{"formula": "orthorhombic PtZn₂Zr", "sg": "Cmcm, #63", "xc": "rSCAN", "remark": "doubtful: it includes the strain energy of another functional's geometry", "formation energy [eV/atom]": -0.70}
{"formula": "trigonal ordered Sn₀.₇₅Si₀.₂₅O₂", "sg": "P3, #143", "xc": "MACE-MPA-0+D3(BJ) (machine-learned potential)", "formation energy [eV/atom]": -1.81}
{"formula": "rhombohedral B₂W", "sg": "R3̄m, #166", "xc": "WC", "formation energy [eV/atom]": -0.37}
{"formula": "hexagonal MoS₂Te₂Ti", "sg": "P6̄m2, #187", "xc": "r2SCAN+rVV10", "formation energy [eV/atom]": -0.86}